HSEsol predicts that La₃Pd₆Zn₂Al(101̄0) surface (P3̄m1, No. 164) (film thickness 14.7 Å) has a calculated band gap of 0.00 eV.
PBEsol gives dinickel silicide(010) surface (Pmmn, No. 59) (film thickness 3.8 Å) a surface energy of 2.26 J/m².
PBEsol predicts that L21 NbNi₂Sn(110) surface (film thickness 8.7 Å) has a density of states within about 0.2 eV of the Fermi level of 0.584 states/eV per atom.
HSE06+D3 predicts that an isolated sheet of RhGaSe₃ (P2₁/m, No. 11) (2-layer slab) has a calculated band gap of 1.64 eV.